First-principles data

LaTlSeTe [R3m] by r2SCAN -> E_form -1.51 eV atom⁻¹